Simulation summary

We ran hybrid DFT (HSE06) on a Li atom occupying a Mg lattice site complexed with a Li atom occupying a Mg lattice site in rock salt MgO (in its lowest form at each charge) (remark: the supercell may bias an open shell's anisotropy; not checked against measurements) and found that its transition level above the valence band top at a hydrostatic volume change of -1.5% (0/-1) is 0.589 eV, its transition level above the valence band top at a hydrostatic volume change of +1.5% (0/-1) is 0.602 eV, its transition level above the valence band top at -2% biaxial strain in the (001) plane in the most favourable orientation (0/-1) is 0.556 eV, its transition level above the valence band top at +2% biaxial strain in the (001) plane in the most favourable orientation (0/-1) is 0.611 eV, its transition level above the valence band top at -1% strain under uniaxial stress along [110] in the most favourable orientation (0/-1) is 0.569 eV and its transition level above the valence band top at +1% strain under uniaxial stress along [110] in the most favourable orientation (0/-1) is 0.588 eV. We ran hybrid DFT (HSE06) on a Si atom occupying an Al lattice site complexed with an Y atom occupying an Al lattice site in w-AlN (in its lowest form at each charge) (remark: not checked against measurements) and found that its transition level above the valence band top at a hydrostatic volume change of -1.5% (+1/0) is 5.252 eV, its transition level above the valence band top at a hydrostatic volume change of +1.5% (+1/0) is 5.186 eV, its transition level above the valence band top at -2% biaxial strain in the (001) plane (+1/0) is 5.363 eV, its transition level above the valence band top at -1% strain under uniaxial stress along [100] in the most favourable orientation (+1/0) is 5.235 eV and its transition level above the valence band top at +1% strain under uniaxial stress along [100] in the most favourable orientation (+1/0) is 5.190 eV. We ran hybrid DFT (HSE06) on the Ir interstitial in zinc blende GaAs (in its lowest form at each charge) (remark: the spin is unsure) and found that its transition level above the valence band top at a hydrostatic volume change of -1.5% (+1/0) is 0.477 eV, its transition level above the valence band top at a hydrostatic volume change of +1.5% (+1/0) is 0.491 eV, its transition level above the valence band top at -2% biaxial strain in the (001) plane in the most favourable orientation (+1/0) is 0.418 eV, its transition level above the valence band top at +2% biaxial strain in the (001) plane in the most favourable orientation (+1/0) is 0.374 eV, its transition level above the valence band top at -1% strain under uniaxial stress along [110] in the most favourable orientation (+1/0) is 0.449 eV and its transition level above the valence band top at +1% strain under uniaxial stress along [110] in the most favourable orientation (+1/0) is 0.469 eV. When C on Al's site next to Ge on Al's site in α-Al2O3 [R-3c] (in its lowest form at each charge) is calculated with hybrid DFT (HSE06) (remark: the supercell may bias an open shell's anisotropy; not checked against measurements), the transition level above the valence band top at a hydrostatic volume change of -1.5% (+2/+1) is 4.332 eV, the transition level above the valence band top at a hydrostatic volume change of +1.5% (+2/+1) is 4.474 eV, the transition level above the valence band top at -2% biaxial strain in the (001) plane (+2/+1) is 4.147 eV, the transition level above the valence band top at -1% strain under uniaxial stress along [100] (+2/+1) is 4.358 eV and the transition level above the valence band top at +1% strain under uniaxial stress along [100] (+2/+1) is 4.410 eV. When the In–vacancy pair in Ge-I (in its lowest form at each charge) is calculated with hybrid DFT (HSE06) (remark: the spin is unsure), the transition level above the valence band top at a hydrostatic volume change of -1.5% (0/-1) is 0.167 eV, the transition level above the valence band top at a hydrostatic volume change of +1.5% (0/-1) is 0.164 eV, the transition level above the valence band top at -2% biaxial strain in the (001) plane in the most favourable orientation (0/-1) is 0.125 eV, the transition level above the valence band top at +2% biaxial strain in the (001) plane in the most favourable orientation (0/-1) is 0.021 eV, the transition level above the valence band top at -1% strain under uniaxial stress along [110] in the most favourable orientation (0/-1) is 0.100 eV and the transition level above the valence band top at +1% strain under uniaxial stress along [110] in the most favourable orientation (0/-1) is 0.140 eV. When a Cl atom occupying a C lattice site complexed with the N interstitial in 4H-SiC (in its lowest form at each charge) is calculated with hybrid DFT (HSE06) (remark: its two charges lie on unlike sites or axes; a charge isn't stable at this strain; not checked against measurements), the transition level above the valence band top at a hydrostatic volume change of -1.5% (0/-1) is 3.444 eV, the transition level above the valence band top at a hydrostatic volume change of +1.5% (0/-1) is 3.405 eV, the transition level above the valence band top at -2% biaxial strain in the (001) plane (0/-1) is 4.287 eV, the transition level above the valence band top at -1% strain under uniaxial stress along [100] in the most favourable orientation (0/-1) is 3.331 eV and the transition level above the valence band top at +1% strain under uniaxial stress along [100] in the most favourable orientation (0/-1) is 3.099 eV.